Simulation summary

With r²SCAN+rVV10, we obtain for a Si atom (bonded to 2 N and 2 C) of intact adsorbed SiMe2(NMe2)2 on bare InP (110) substrate (surface coverage 0.68 nm⁻²) a shortest Si–N bond of 1.70 angstrom, a maximum Si–N bond length of 1.83 angstrom, a shortest Si–C bond of 1.86 angstrom, a maximum Si–C bond length of 1.87 angstrom and a vertical distance above the highest heavy atom of the adsorbate-free surface of 3.3 angstrom.